Calculated properties

| Crystal | System | Method | Remark | Shortest adsorbate–surface N–In distance [Å] | Largest Δr(F–N) upon adsorption [Å] |
|---|---|---|---|---|---|
| NF₃ on bare C-type (bixbyite) In₂O₃(111) | undissociated, 0.56 molecules/nm² | r2SCAN+rVV10 | at best metastable, as a reacted form is lower in r2SCAN+rVV10 | 2.75 | -0.035 |